Computed values

KRb2Ag3O6 (P2/m, #10) was studied in hybrid DFT (HSE06) (remark: doubtful: it includes the strain energy of another functional's geometry), where its energy of mixing from RbAgO2 and KAgO2 in the Pmmm structure equals 1.551 meV/atom.